Task: estimate the DFT-HSE06 result for InIrLiTa (F$\bar{4}$3m, No. 216).
Answer: calculated band gap 1.57 eV